DFT results

Compound  Space group  Method  Result
Ga$_{6}$N$_{2}$Sb$_{3}$As  P1  DFT (PBEsol)  mean distance from Sb to its 4 nearest neighbours 2.616 Å
Cd$_{2}$Sn$_{2}$As$_{2}$BiSb  C2  r2SCAN meta-GGA  mean distance from Sb to its 4 nearest neighbours 2.812 Å; mean distance from Bi to its 4 nearest neighbours 2.888 Å
Co$_{4}$SbAs$_{3}$S$_{4}$  P1  HSE06 hybrid DFT  mean distance from Sb to its 4 nearest neighbours 2.433 Å
MgGeSb$_{2}$O$_{8}$  C2/m  HSE06 hybrid DFT  mean distance from Sb to its 4 nearest neighbours 1.879 Å
IrSbP  P21/c  r2SCAN meta-GGA  mean distance from Sb to its 4 nearest neighbours 2.645 Å
MgGeSbAsO8  Cm  HSE06 hybrid DFT  mean distance from Sb to its 4 nearest neighbours 1.865 Å; mean distance from As to its 4 nearest neighbours 1.699 Å
B$_{5}$N$_{2}$Sb$_{2}$As  Cm  r2SCAN meta-GGA  mean distance from Sb to its 4 nearest neighbours 2.212 Å
InGa3As2SbP  Pm  r2SCAN meta-GGA  mean distance from Sb to its 4 nearest neighbours 2.622 Å; mean distance from P to its 4 nearest neighbours 2.476 Å
Bi3SbO8  P-1  r2SCAN meta-GGA  mean distance from Sb to its 4 nearest neighbours 1.989 Å
Bi$_{2}$Al$_{2}$Ga$_{3}$Sb$_{3}$  C2  r2SCAN meta-GGA  mean distance from Sb to its 4 nearest neighbours 2.670 Å; mean distance from Bi to its 4 nearest neighbours 2.741 Å
Sb$_{3}$GaAlAs$_{5}$  Cm  DFT (PBEsol)  mean distance from Sb to its 4 nearest neighbours 2.762 Å
In$_{4}$SbP$_{3}$  Cm  r2SCAN meta-GGA  mean distance from Sb to its 4 nearest neighbours 2.753 Å; mean distance from P to its 4 nearest neighbours 2.590 Å
Ba$_{2}$Sb$_{2}$O$_{5}$  P2$_{1}$/c  r2SCAN meta-GGA  mean distance from Sb to its 4 nearest neighbours 2.123 Å
Ga$_{3}$InSbAs$_{3}$  Pm  r2SCAN meta-GGA  mean distance from Sb to its 4 nearest neighbours 2.633 Å; mean distance from As to its 4 nearest neighbours 2.528 Å
Be$_{2}$Si$_{2}$Bi$_{3}$Sb  C2  r2SCAN meta-GGA  mean distance from Sb to its 4 nearest neighbours 2.526 Å; mean distance from Bi to its 4 nearest neighbours 2.607 Å